{"formula": "Zn2NiTi3", "sg": "P4mm, #99", "xc": "r2SCAN", "remark": "the magnetic order is undecided", "net magnetic moment μ [μB/atom]": 0.0}
{"formula": "Y4N3", "sg": "C2/m", "case": "(31-1) surface", "xc": "r2SCAN", "work function [eV]": 2.4}
{"formula": "chalcopyrite ZnSiP2", "sg": "I-42d", "xc": "HSE06", "calculated minimum direct band gap [eV]": 1.99, "lab value": "smallest direct gap 2.96 eV (chalcopyrite, 298 K, at Gamma)"}
{"formula": "GaSc3N", "sg": "Pm-3m, #221", "xc": "r2SCAN", "bulk resistivity at room temperature [μΩ·cm]": 22}
{"formula": "Na2PbB2O6", "sg": "R-3, #148", "xc": "r2SCAN", "ρ_calc [g cm⁻³]": 4.94, "E_hull (compound itself excluded from the hull) [meV per atom]": -9, "cohesive energy [eV per atom]": 5.17}
{"formula": "Sc17Ir6SbO36", "sg": "P1", "xc": "r2SCANh", "mean atomic volume [A^3/atom]": 12}
{"formula": "SnHgCu2Se2S2", "sg": "C2, #5", "case": "interstitial Mg (Mg_i)", "xc": "a hydrogen-like model (on r2SCAN's band mass)", "remark": "a hydrogen-like estimate", "E_C − E_D [eV]": 0.00, "depth of the defect's deepest level from the nearer band edge [eV]": 0.02}
{"formula": "Au5Pd6Zr(010) surface", "sg": "Cmmm, #65", "xc": "r2SCAN", "work function [eV]": 5.0}
{"formula": "Bi11SbF36", "sg": "C2, #5", "xc": "r2SCAN0", "mean atomic volume [A^3/atom]": 13}
{"formula": "PrAsO3", "sg": "P21/m", "case": "(10-1) surface", "xc": "r2SCAN", "surface energy [J m-2]": 0.6}
{"formula": "InSnO2", "sg": "R-3m", "xc": "r2SCAN", "ρ_calc [g cm⁻³]": 6.98, "E_hull (compound itself excluded from the hull) [meV per atom]": 107, "cohesive energy [eV per atom]": 4.24, "electronic density of states at the Fermi level N(E_F) [per eV per atom]": 0.12}
{"formula": "ZnScY", "sg": "Pnma, #62", "xc": "r2SCAN", "net magnetic moment μ [μB/atom]": 0.0}
{"formula": "ordered Mg0.2Zn0.8S", "sg": "P3m1, #156", "xc": "r2SCAN", "shear modulus [GPa]": 31, "Young's modulus (Y) [GPa]": 81}
{"formula": "UPr4N5", "sg": "I4/m, #87", "xc": "r2SCAN+rVV10", "E_form [eV per atom]": -1.6}
{"formula": "A15 Zr3Au", "sg": "Pm-3n", "xc": "r2SCAN", "ρ_calc [g cm⁻³]": 9.35, "E_hull (compound itself excluded from the hull) [meV per atom]": -37, "cohesive energy [eV per atom]": 5.50, "electronic density of states at the Fermi level N(E_F) [per eV per atom]": 0.92}
{"formula": "Nb5Ca2O9(100) surface", "sg": "P4/mmm, #123", "xc": "r2SCAN", "surface energy [J m-2]": 1.2}